Computed values

[HSE06+D3(BJ)] Nb2MoVS8 [#25], neutral v_{S} (next to 1 Mo and 2 Nb), 24-atom cell: density of states within about 0.4 eV of the Fermi energy = 0.176 states/eV per atom, spin polarization ratio near the Fermi energy = -18.74 %, net spin magnetic moment per cell = 5.285 μ_B, largest single-site spin moment (m_max) = 1.422 μ_B
[rVV10] W2TiMoTe8 [#187], neutral O_{i}, 36-atom cell, from the pure elements: E_form = -1.5 eV